Calculated properties

compound	space group	system	method	remark	result
Sc2NiAs	#38	-	r2SCAN+rVV10	-	net magnetization 0.00 μ_B/atom
Zr5Sb3	P63/mcm	-	r2SCAN+rVV10	-	ρ 7.63 g cm⁻³; formation energy with respect to competing phases 20 meV atom⁻¹; cohesive energy (E_coh) 5.58 eV per atom; N(EF) 0.70 per eV per atom
MgPd8Sb2	#71	-	r2SCAN	-	ρ 10.21 g cm⁻³; formation energy with respect to competing phases 8 meV atom⁻¹; cohesive energy (E_coh) 4.07 eV per atom; N(EF) 0.29 per eV per atom
La5RuTe4	#87	(001) face	r2SCAN+rVV10	-	vacuum work function 3.21 eV
NdSb3Se6	#11	-	HSE06	4f levels left out	calculated band gap Eg 1.09 eV
Ti2In2N	#166	-	PBEsol	-	shear elastic modulus 56 GPa; E 145 GPa
Y3MoO6	#148	neutral vacancy on the Mo sublattice (V_Mo)	r2SCAN+U	-	total magnetic moment change ΔM upon vacancy formation 4 μ_B
BaCu2SnS4 (CBTS)	#152	(10-14) face	r2SCAN	-	γ_surf 0.51 J m⁻²